According to r2SCAN+rVV10, GaY3Se6 (Cmc2_1) has a hull distance of 10 meV/atom, a cohesive energy per atom of 5.03 eV atom⁻¹ and a theoretical density of 5.22 g/cm3.